With GGA-PBEsol, we obtain for ScPtAs (F-43m) a ΔEf of -1.13 eV per atom.

Calculations on MoRu7 (P-6m2) with GGA-PBEsol yield a lowest Γ-point phonon frequency excluding acoustic modes (imaginary reported as negative) of 66.44 cm-1, a phonon-limited in-plane resistivity ρab at 300 K of 10.59 μΩ·cm, a phonon contribution to the c-axis resistivity at 300 K of 14.20 μΩ·cm, an electron-phonon coupling parameter of 0.591 and an electronic MFP λe (T = 300 K) of 6.064 nm.

Calculations on nickel diselenide (P-3m1) with r2SCAN+D3(BJ) (remark: without LO-TO splitting) yield an ω_max(Γ) of 277 cm-1.

With PBEsol+DMFT, we obtain for TaCo2Al2 (Fmmm) a highest long-lived on-site d-electron moment in the paramagnetic (PM) phase of 0.697 μB, a largest instantaneous d-shell moment m_inst of 1.510 μB and a ratio of the quasiparticle effective mass to the band mass of 2.272.

Calculations on Nb2V2C3 (R3m) with r²SCAN yield a near-Fermi-level density of states (DOS, window half-width ≈ 0.2 eV) of 0.551 states/eV per atom.

Calculations on LaTlS2 (R3m) with GGA-PBEsol yield a harmonic mean of the directional hole effective masses of 0.426 mₑ, a G_VRH of 17.42 GPa, a Young's modulus E in the Hill approximation of 45.91 GPa, a c11 of 74.50 GPa and a c12 of 33.30 GPa.

With r²SCAN, we obtain for SnSb (R3m) (on the lattice of BiSb) (remark: without LO-TO splitting) an ω_max(Γ) of 118 cm-1.

Calculations on bismuth niobate (Cmc21) (+1.5% uniaxial strain along [010]) with r²SCAN yield a lattice constant a of 3.906 Å, a unit cell dimension b of 15.33 Å, a c lattice constant of 5.641 Å, a ρ of 7.195 g/cm³, a mean nearest-neighbour distance of 2.018 Å and a minimum first-shell coordination distance d_min of Bi of 2.263 Å. In the lab, unstrained BiNbO4 (phase not stated) shows a density of 7.297 g/cm³ (from XRD lattice parameters).

Calculations on Ca2CdZnTe2Se2 (Pmm2) with r²SCAN yield a calculated electronic band gap of 1.53 eV.

With LDA (VWN), we obtain for ZrTiCu2Si4 (P4mm) a near-Fermi-level density of states (DOS, window half-width ≈ 0.2 eV) of 0.446 states/eV per atom.

Calculations on MnPtNi4 (Cmmm) (-1.5% uniaxial strain along [100]) with GGA-PBEsol yield a near-Fermi-level density of states (DOS, window half-width ≈ 0.2 eV) of 1.032 states/eV per atom, a spin polarization near EF of -31.72 %, a max. atomic spin moment ms of 3.251 μB, an E_strained − E_unstrained of 1.504 meV atom⁻¹ and a tension-positive uniaxial stress of -2.708 GPa.

With HISS+SOC, we obtain for ZrPd2Au (I4/mmm) (at 10 GPa) a volume per atom of 15.8 A^3/atom.

Calculations on TiV2Ru (Immm) with AM05 yield a volume per atom of 13.6 A^3/atom.

Calculations on Hf2ZrAl (P4/mmm) with MACE-MPA-0 (machine-learned potential) yield a c44 of 82.58 GPa, a Poisson's ratio (Hill) of 0.313, a longitudinal sound velocity vl (polycrystalline) of 4.545 km s⁻¹, a vt (polycrystal) of 2.373 km s⁻¹ and a Debye temperature from elastic wave velocities of 288.5 K.

With DFT-LDA, we obtain for BaMg2Ag4 (I4/mmm) (remark: doubtful) a near-Fermi-level density of states (DOS, window half-width ≈ 0.2 eV) of 0.311 states/eV per atom.

With PET-MAD-S 1.6 (machine-learned potential), we obtain for AgAuCuNbTe4 (P222) a ΔEf of -0.34 eV per atom.

With MS0, we obtain for Ga2Al2BP5 (R3m) a harmonic mean of the directional hole effective masses of 0.311 mₑ.

Calculations on K3AuSe2 (R-3c) with MS-B86bl yield a ΔEf of -1.00 eV per atom.

Calculations on Ga3Sb3Te4Se2 (P-1) with GGA-PBEsol yield a ΔEf of -0.17 eV per atom.

Calculations on YRuIrSi2 (I-4m2) with GGA-PBEsol yield a bulk resistivity at room temperature of 10.6 μΩ·cm.

With r²SCAN, we obtain for BaSrCuO2Se (I4/mmm) (+1.5% biaxial strain in the (001) plane) (remark: without LO-TO splitting) an ω_max(Γ) of 430 cm-1.

Calculations on Zn2Cd3SeS4 (Cm) with GGA-PBEsol yield a ΔEf of -0.68 eV per atom.

With GGA-PBEsol, we obtain for La2Rh3Zn (R-3m) a bulk resistivity at room temperature of 36.6 μΩ·cm.

Calculations on LaY2ZrO (P4/mmm) with GGA-PBEsol yield a bulk modulus B0 of 77 GPa.